1. Sr3BiO6 (space group R-3): r²SCAN lattice constant a 6.222 Å, lattice constant c 14.80 Å, density 5.700 g/cm³, mean distance to the nearest neighbour 2.215 Å